InGaN2 (space group P3m1, no. 156), (10-10)-plane biaxial strain: +2% / optB88-vdW / atomic volume 14 Å³ per atom
Ga3AsSb2 (space group Imm2, no. 44) / PET-MAD-S 1.6 (machine-learned potential) / B0 53 GPa
Li2F (space group P-3m1, no. 164) / DFT-PBE / density of states within about 0.2 eV of the Fermi energy 0.136 states/eV per atom / isotropic shear modulus μ (Hill approximation) 15.11 GPa / E_Hill 39.10 GPa / stiffness matrix element C11 73.73 GPa / stiffness matrix element C12 22.49 GPa / stiffness matrix element C13 -0.23 GPa
boron antimonide, two-dimensional crystal, in-plane εxx = εyy = +1.2% / revPBE / calculated min. direct gap 0.422 eV
Co2PtAl (space group Pmmm, no. 47), (100)-plane biaxial strain: +0.8% / DFT-PBE / density of states within about 0.2 eV of the Fermi energy 1.194 states/eV per atom / average Fermi velocity 2.279 10⁵ m/s / spin polarization near the Fermi level -66.95 % / maximum local spin moment 1.223 μB
Sn3S4Se2, two-dimensional crystal / PBE+D3(BJ) / calculated min. direct gap 1.002 eV
CuAlOSe (space group Pmm2, no. 25) / MACE-MPA-0 (machine-learned potential) (remark: doubtful: it includes the strain energy of another functional's geometry) / enthalpy of formation -0.9 eV atom⁻¹
BaPbHf2O6 (space group P4/mmm, no. 123) / DFT-PBE / softest optical mode frequency at q = 0 (negative if unstable) -71.35 1/cm
zirconium titanate (space group I-4m2, no. 119), (001)-plane biaxial strain: +2% / DFT-PBEsol / total energy per atom referenced to zero strain 8.104 meV per atom / average in-plane stress (tensile positive) 5.259 GPa
1T-platinum(IV) selenide (space group P-3m1, no. 164), (0001)-plane biaxial strain: -3% / rev-vdW-DF2 (remark: without LO-TO splitting) / highest Γ-point phonon frequency 227 1/cm
ReFeB8 (space group C2/m), on the lattice of CrFeB8 / DFT-PBE / average nearest-neighbour interatomic distance 1.752 Å / mean distance between the rhenium site and the 12 closest atoms 2.200 Å
wurtzite indium mononitride, uniaxial strain ∥ [0001]: +3%, transverse dimensions constant / DFT-PBE / average nearest-neighbour interatomic distance 2.202 Å / shortest In nearest-neighbour distance 2.202 Å / distance from indium to the furthest atom in its first coordination sphere 2.228 Å